We ran RPBE//rev-vdW-DF2 on the dissociation of Si2H6* into SiH3SiH2* and H* on the Si-terminated Mo3Si(110) surface precovered with 8.9 Si atoms/nm² (slab area 1.35 × 10⁻¹⁴ cm² per cell) and found that its reverse barrier referenced to the products adsorbed separately is 1.46 eV and its ETS relative to the gas-phase reactant is 0.72 eV.
We ran optB88-vdW//rev-vdW-DF2 on the reaction SiH3CH3* → SiH2CH3* + H* on Ni-terminated δ-Ni2Si(100) (axes b < a < c) precovered with 7.6 CH3 per nm² (slab area 1.05 × 10⁻¹⁴ cm² per cell) (remark: the same calculation in rev-vdW-DF2 missed its lab check on clean surfaces' barriers; the surface itself rearranges; the layer rearranges into a higher form than its reference, and a lower one may exist; the search may have missed a lower arrangement of the layer; getting through the layer probably has a higher barrier) and found that its reverse barrier referenced to the products adsorbed separately is 0.49 eV.
We ran rev-vdW-DF2 on the reaction CO* → C* + O* on Al/Co-terminated CoAl(110) precovered with 6.6 O per nm² (slab area 0.91 × 10⁻¹⁴ cm² per cell) (remark: this method missed its lab check on clean surfaces' barriers) and found that its reverse barrier referenced to the products adsorbed separately is 1.57 eV and its difference in gas-referenced transition-state energy between the covered and clean surfaces (covered − clean) is -0.36 eV.
When cleavage of SiH2Cl2* into SiHCl2* + H* on a TaSi2(10-12) slab terminated by Si and pre-covered by 3.9 N(CH3)2 per nm² (slab area 1.53 × 10⁻¹⁴ cm² per cell) is calculated with r2SCAN+rVV10//rev-vdW-DF2 (remark: the same calculation in rev-vdW-DF2 missed its lab check on clean surfaces' barriers; the layer rearranges into a higher form than its reference, and a lower one may exist; the surface itself rearranges; getting through the layer probably has a higher barrier), the reverse barrier referenced to the products adsorbed separately is 0.41 eV.
We ran RPBE//rev-vdW-DF2 on O2(a) → 2 O(a) over Rh(111) predosed with O to 9.9 atoms/nm² (slab area 1.01 × 10⁻¹⁴ cm² per cell) (remark: the layer rearranges into a higher form than its reference, and a lower one may exist; the search may have missed a lower arrangement of the layer) and found that its reverse barrier referenced to the products adsorbed separately is 1.88 eV.
When the dissociation of adsorbed HCOOH into adsorbed CHOH and O on Ru(0001) with 1.9 preadsorbed Cp ligands per nm² (slab area 1.59 × 10⁻¹⁴ cm² per cell) is calculated with r2SCAN+rVV10//rev-vdW-DF2 (remark: the same calculation in rev-vdW-DF2 missed its lab check on clean surfaces' barriers; an adsorbed state may be short-lived), the reverse barrier referenced to the products adsorbed separately is 1.42 eV.
When the dissociation of CoH(PF3)4* into Co(PF3)4* and H* on the Si-terminated CoSi2(111) surface precovered with 6.1 Si atoms/nm² (slab area 1.49 × 10⁻¹⁴ cm² per cell) is calculated with RPBE//rev-vdW-DF2 (remark: the surface itself rearranges; the barrier may be too low, as DFT didn't follow the whole path), the reverse barrier referenced to the products adsorbed separately is 1.44 eV.
When Ir(CH2CHCH2)* scission to Ir(CH2CHCH)* + H* on Si-terminated IrSi (011) (axis convention b < a < c) precovered by 15.3 Si nm⁻² (slab area 1.57 × 10⁻¹⁴ cm² per cell) is calculated with optB88-vdW//rev-vdW-DF2 (remark: the same calculation in rev-vdW-DF2 missed its lab check on clean surfaces' barriers; the surface itself rearranges; the layer is metastable), the reverse barrier referenced to the products adsorbed separately is 2.28 eV.